[HSE06] cubic NbRhGe (F-43m, no. 216), N replacing Ge: E(+1/-1) - E_VBM = 0.94 eV, E_CBM - E(+1/-1) = 0.40 eV, E(-1/-2) - E_VBM = 1.02 eV, E_CBM - E(-1/-2) = 0.32 eV, E(-2/-3) - E_VBM = 1.11 eV, E_CBM - E(-2/-3) = 0.24 eV
[r2SCAN+rVV10 with HSE06 band edges] tetragonal BiOCl (P4/nmm), interstitial H, in the growth that favours it most: formation energy (E_F = E_g/2) = 0.79 eV